Within PET-OMat-S (machine-learned potential), Al$_{2}$Ga$_{2}$PdGe (R3m, rhombohedral) is found to have a lowest Γ-point phonon frequency excluding acoustic modes (imaginary reported as negative) of 48.25 cm^-1.
Within PET-MAD-S 1.6 (machine-learned potential), Sn$_{4}$PbSe$_{5}$ (I4/mmm, tetragonal) is found to have a lowest Γ-point phonon frequency excluding acoustic modes (imaginary reported as negative) of -46.46 cm^-1.